First-principles data

| crystal | space group | case | functional | net magnetic moment μ [Bohr magnetons per atom] |
|---|---|---|---|---|
| MnAl2Ge | Cmcm | spins ferromagnetic | DFT-LDA | 0.0 |